{"formula": "lone Pt atom on a free-standing 1H-MoS2 sheet, one layer thick, with Re substituting for one Mo", "case": "where it lands", "xc": "r²SCAN+rVV10", "remark": "the spin state depends on the k-mesh", "Hirshfeld-partitioned spin magnetization on Pt [Bohr magnetons]": 0.01, "total magnetisation [Bohr magnetons]": 1}
{"formula": "one Pt atom on free-standing monolayer 1T-TiS2 with one S vacancy in the upper face", "case": "at the transition state for passing through", "xc": "r²SCAN+rVV10", "remark": "the spin state depends on the k-mesh", "Hirshfeld-partitioned spin magnetization on Pt [Bohr magnetons]": 0.24, "total magnetisation [Bohr magnetons]": 0.95}